Calculated properties

When Cs₂AgF₄ (Cmce, No. 64) (single point on the r2SCAN geometry) is calculated with PBEsol with its own U and V, the spin contribution to the Ag magnetic moment is 0.54 μB.